Computed values

| Formula | System | Functional | Remark | Isotropic ¹⁴N hyperfine coupling a [MHz] | Axial ¹⁴N hyperfine coupling b (A∥ = a + 2b) [MHz] |
|---|---|---|---|---|---|
| 2H-AlN | point defect Mo$_{Al}$, charge -1, spin 2, about C1 symmetry, nucleus: N with 3 Al at 1.86 Å and 1 Mo at 2.12 Å, 2.12 Å from the atom with the most spin | r2SCAN on HSE06 geometries | in a test radical the isotropic part was over 25% off the all-electron value | -0.07 | -0.75 |